Calculated properties

DFT-PBE gives the (112̄0) face of rhombohedral BiAlO₃ (space group R3c) (film thickness 10.8 Å) a mean distance to the closest neighbouring atom of 1.940 Å, a film thickness measured between the outermost atomic centers of 10.26 Å and a separation of the closest pair of atoms of 1.788 Å.
DFT-PBE predicts that Ti₂CN (space group Pmmn) has a density of states N(E) averaged over approximately EF ± 0.2 eV of 0.284 states/eV per atom.
HSE06@PBE predicts that the (100) face of MgHgZnTe₃ (space group Imm2) (film thickness 6.7 Å) has a calculated energy band gap of 2.03 eV.
GFN1-xTB (tight binding) predicts that NbMoSSe₃ (space group P3m1) has a density of states N(E) averaged over approximately EF ± 0.4 eV of 0.562 states/eV per atom.
SevenNet-l3i5 (machine-learned potential) gives the v(Zr)× defect (next to 5 S and 1 Se) in ordered ZrSnS₃.₅Se₀.₅ (space group Cm) (24-atom supercell, elemental reference states) an E_f of 5.88 eV.
DFT-PBEsol gives a neutral Ge vacancy in WGeSi (space group Cmmm) (36-atom cell) a density of states N(E) averaged over approximately EF ± 0.4 eV of 0.287 states/eV per atom.
RPBE predicts that the P(S) defect (site 1 of 3) in Cd₅BeS₃Se₃ (space group P3m1) (substitution level 1/12) (remark: doubtful: it includes the strain energy of another functional's geometry) has an energy of substitution of 2.03 eV.
DFT-r2SCAN predicts that the (112̄0) face of Ga₂AlB₂P₅ (space group R3m) (film thickness 7.2 Å) has an IP of 5.54 eV.
HSE06@PBE gives a (112̄0) slab of ordered Ga₀.₅Al₀.₅N (thickness: approx. 8 Å) a CBM depth below vacuum of 3.30 eV.
r2SCAN+D4 predicts that the Te(Bi) defect in cubic lithium bismuthide (substitution level 1/8) (remark: doubtful: the moment doesn't fit the electron count, so bands are partly filled on this k-mesh) has a total spin moment ms of the cell of 0.778 μ_B and a maximum local spin moment of 0.026 μ_B.
DFT (LDA) predicts that Pd substituting for Pt in Pt2Si3 (space group P63/mmc) (1 in 12) (remark: doubtful: it includes the strain energy of another functional's geometry) has an energy of substitution of 0.49 eV.
DFT-PBE predicts that Hf₃Sb (space group P6₃/mmc) has a density of states N(E) averaged over approximately EF ± 0.4 eV of 0.999 states/eV per atom.